formula  case  method  remark  out-of-plane IR intensity per cell [km/mol]
α-cristobalite SiO2(101) with 4.9 single silanols per nm²  band of the rock of CH3 bonded to Hf (the lower in wavenumber of 2 such; one mode per cell) at the reacting site after the step O-H* + HfCp2Me2 → O-Hf(C5H5)2Me* + CH4, 1.6 nm² cell  rev-vdW-DF2  not checked against measurements; the product may have lower forms; less sure, as it couples to atoms that were held  4.6